First-principles data

- C_O point defect close to the interface of amorphous Al₂O₃ on amorphous In₃GaZn₂O₈, 5.3 angstroms inside the In₃GaZn₂O₈ (amorphous) from interface 1: r2SCAN meta-GGA (remark: one site in one model; one charge is only metastable; the glass itself may hold the carrier; includes a wider rearrangement of the stack; an unsure charge correction; the same calculation in HSE06 missed its lab check) transition level above valence band of amorphous In3GaZn2O8 (+6/+4) 1.73 eV
- N_O point defect close to the interface of amorphous HfO₂ on amorphous In₃GaZn₂O₈, at a depth of 6.4 Å in amorphous In₃GaZn₂O₈ from interface 1, with 1 Ga, 2 In and 1 Zn nearest neighbors: HSE06 hybrid DFT (remark: one site in one model; includes a wider rearrangement of the stack; not converged with the cell's size; its depth differs with its charge; this method missed its lab check) transition level above valence band of amorphous In3GaZn2O8 (+5/+4) 1.07 eV, transition level below conduction band of amorphous In3GaZn2O8 (+5/+4) 1.19 eV, transition level above valence band of amorphous HfO2 (+5/+4) 1.23 eV, transition level below conduction band of amorphous HfO2 (+5/+4) 4.32 eV